{"compound": "V_In near the Al2O3/In0.5Ga0.5As(001) interface (As-terminated In0.5Ga0.5As)", "system": "2.3 Å deep in In0.5Ga0.5As at the lower interface 2, As-terminated In0.5Ga0.5As(001)/Al2O3, 4 As neighbours", "method": "HISS", "remark": "one site in one model; one charge is only metastable; includes a wider rearrangement of the stack; the same calculation in HSE06 missed its lab check", "(-2/-3) charge transition level above the VBM of In0.5Ga0.5As [eV]": 1.56}